DFT results

[DFT (r2SCAN)] Sn2Ac2O7 [Fd-3m], Sn-119 Mossbauer data: Sn Mössbauer shift δ (w.r.t. CaSnO3 or SnO2) = 0.16 mm/s, ΔE_Q(Sn) = -0.28 mm/s, EFG V_zz (Sn) = 3.36 ×10²¹ V/m², EFG asymmetry (Sn) = 0.00
[DFT (r2SCAN)] AuMgYb [Pnma]: imaginary dielectric function ε_2 (interband only) at 0.5 eV = 97, imaginary dielectric function ε_2 (interband only) at 0.75 eV = 69, imaginary dielectric function ε_2 (interband only) at 1 eV = 41, imaginary dielectric function ε_2 (interband only) at 1.25 eV = 28, imaginary dielectric function ε_2 (interband only) at 1.5 eV = 25, imaginary dielectric function ε_2 (interband only) at 2 eV = 15